DFT (LDA) predicts that rhombohedral SnC$_{3}$Si (R3m, no. 160) (under an applied pressure of 8 GPa) has a change in volume of -3.857 %.